LaYTe (I4/mmm) | DFT-PBEsol | ω_ln 10.8 meV | London penetration depth λ_L in the clean limit 80 nm | clean-limit coherence length 784 nm | product λ⟨ω²⟩ of EPC constant and mean square phonon frequency 73 meV²
Zr2NS2Cl (P-3m1) | r2SCAN+rVV10 | magnetization M 0.00 μB per atom
Ba2DyMoO6 (Fm-3m) | DFT (r2SCAN) | ΔH_f -3.09 eV per atom
PtGeS (Pmn21) | DFT (r2SCAN) | magnetization M 0.00 μB per atom